Calculations on GeSc2Se2Te2 (space group I-4m2) ((001) in-plane biaxial strain of -3.6%) with GGA-PBE yield a theoretical smallest direct gap of 0.363 eV.
Calculations on InAlN2 (space group P3m1) (-0.5% biaxial strain in the (0001) plane) with PBE+D3 yield an energy relative to the unstrained cell of 0.745 meV/atom and a mean in-plane stress, positive in tension of -1.586 GPa.
With GGA-PBEsol, we obtain for Bi2O2Se (bismuth oxyselenide) (space group I4/mmm) (under uniaxial strain of -0.75% in the [001] direction) an energy relative to the unstrained cell of 0.346 meV/atom and a uniaxial stress, positive in tension of -0.798 GPa.
Calculations on Li2AgIn (space group F-43m) with DFT-LDA yield a density of states within about 0.2 eV of the Fermi level of 0.321 states/eV per atom and a mean Fermi velocity of 10.34 10⁵ m/s.
Calculations on SnSi2 (space group Fm-3m) with r²SCAN yield a density of states within about 0.2 eV of the Fermi level of 0.547 states/eV per atom, a mean Fermi velocity of 11.88 10⁵ m/s and an energy relative to the Cm structure of 743.6 meV/atom.
Calculations on ScGa2AlO6 (space group R3) (under uniaxial strain of +1% in the [11-20] direction) with MACE-MPA-0 (machine-learned potential) yield a volume of 10.2 Å³/atom.
With TPSS, we obtain for CdSnSTe (space group R3m) a formation energy of -0.35 eV/atom.
Calculations on Nb8AsP7 (space group C2) (under uniaxial strain of +0.5% in the [100] direction) with GGA-PBE yield a volume of 16.2 Å³/atom.
Calculations on RuNbO4 (space group Cmmm) (under uniaxial strain of +1.6% in the [100] direction, other dimensions fixed) with MACE-MPA-0 (machine-learned potential) yield an energy relative to the unstrained cell of 3.188 meV/atom and a uniaxial stress, positive in tension of 5.379 GPa.
Calculations on CrTaO4 (chromium tantalate) (space group I4_1md) with vdW-DF-C09 yield a largest spin moment on one atom of 2.662 μB.
Calculations on Pd5TlAs (space group P4/mmm) (under uniaxial strain of +2% in the [100] direction, other dimensions fixed) with GGA-PBEsol yield a density of states within about 0.2 eV of the Fermi level of 0.160 states/eV per atom, an energy relative to the unstrained cell of 4.310 meV/atom and a uniaxial stress, positive in tension of 4.215 GPa.
With PET-OMat-S (machine-learned potential), we obtain for NiAl5 (space group C2/m) a shear modulus (Hill average) of 35.86 GPa, a Young's modulus (Hill average) of 96.00 GPa, a Poisson's ratio (Hill average) of 0.339, a longitudinal speed of sound in a polycrystal of 6.382 km/s, a transverse speed of sound in a polycrystal of 3.153 km/s and an elastic Debye temperature of 428.7 K.